Calculated properties

| compound | symmetry | case | theory | remark | result |
|---|---|---|---|---|---|
| HfWO5 | Pmn2_1, no. 31 | - | r2SCAN meta-GGA | - | calculated band gap 1.5 eV |
| pyrophanite (manganese(II) titanate) | R-3, no. 148 | ε_biax = -4.5% in the (0001) plane, all other strains zero | DFT (PBEsol) | - | magnetic moment 0.0 μB per atom |
| CdHg4SeTe4 | R-3m, no. 166 | - | PBEsol+SOC | doubtful | density of states within about 0.2 eV of the Fermi level 0.525 states/eV per atom |
| WMoS2Se2 | R3m, no. 160 | at 3 GPa | CHGNet 0.3.0+D3(BJ) (machine-learned potential) | - | volume 18 Å³ per atom |
| Mg2CaHgO4 | R3m, no. 160 | at 15 GPa | PBE+D3(BJ) | - | lattice constant a 3.087 Å; lattice constant c 31.06 Å; density 6.864 g/cm³; mean distance to the nearest neighbour 2.161 Å; shortest distance from O to its first shell of neighbours 2.065 Å; longest distance from O to its first shell of neighbours 2.368 Å |
| SnGeF8 | C2/m, no. 12 | +2% uniaxial strain parallel to [010] | PBE0@PBE | - | calculated band gap 6.5 eV |
| TaVS5 | I4mm, no. 107 | at 1 GPa | DFT (PBE) | - | change in volume -1.903 % |
| BiInSe2Te | - | atomically thin sheet, -0.5% equibiaxial in-plane strain | DFT (PBEsol) | doubtful | ionization energy 5.7 eV |
| ZnHgSe2 | P-4m2 | - | DFT-LDA | - | volume 25 Å³ per atom |
| GaSc5N6 | Amm2 | -1% biaxial strain in the (001) plane | r2SCAN meta-GGA | - | longest distance from Sc to its first shell of neighbours 2.226 Å; strain normal to the (001) plane 1.071 % |
| YLuSi2O7 | C2, no. 5 | +0.75% uniaxial strain parallel to [010] | DFT (PBEsol) | - | lattice constant a 6.772 Å; lattice constant b 8.918 Å; lattice constant c 4.713 Å; density 5.155 g/cm³; mean distance to the nearest neighbour 1.741 Å; shortest distance from Y to its first shell of neighbours 2.225 Å |
| WTiO4 | I-4m2, no. 119 | - | DFT (PBE) | - | calculated band gap 0.0 eV |
| SnGeO4 | Pmn2_1, no. 31 | +4.5% uniaxial strain parallel to [100] | DFT (PBEsol) | - | hole mass (harmonic mean over directions) 1.426 m_e; uniaxial stress, positive in tension 12.33 GPa |
| ScAlN2 | P3m1, no. 156 | at 4 GPa | HSE03 | - | calculated band gap 4.3 eV |
| L12 Ni3Pt | Pm-3m, no. 221 | - | SevenNet-0 (machine-learned potential) | - | volume 12 Å³ per atom |
| SmSbTe | P4/nmm, no. 129 | applied [110]–[001] shear of +1.5% | DFT (PBEsol) | - | mean distance to the nearest neighbour 3.099 Å; shortest distance from Te to its first shell of neighbours 3.132 Å; longest distance from Te to its first shell of neighbours 3.241 Å |